We ran rev-vdW-DF2 on the band of the symmetric C-H stretch of CH3 bonded to Si (2 modes per cell) at the reacting site after the step O-H* + SiMe3(OMe) → O-SiMe2(OMe)* + CH4 on amorphous SiO2 surface carrying 4.1 × 10¹⁴ OH/cm² (cell area 1.5 nm²) (remark: one small patch, and a learned potential made the glass; the product may have lower forms) and found that its mean length of the stretching bonds is 1.102 Å.